Computed values

formula; symmetry; method; result
Mg4Au3As; R-3m; DFT-r2SCAN; "bare intraband plasma frequency ħω_p 6.24 eV; minimum unscreened plasma energy over polarizations 6.18 eV; energy of the lowest plasmon mode 11.19 eV; LSPR quality factor −ε′/ε″ (λ = 633 nm) 1.3; percentage of solar radiation absorbed by an opaque slab 24 %; luminous transmittance of a 10 nm thick film 27 %"
tetragonal ScAgGa2; P4/mmm; DFT-r2SCAN; maximum ρλ over the transport axes 11.4 ×10⁻¹⁶ Ω m²